First-principles data

rev-vdW-DF2 gives a two-dimensional crystal of WSeTe (remark: doubtful) a conduction band minimum below the vacuum level of 4.1 eV.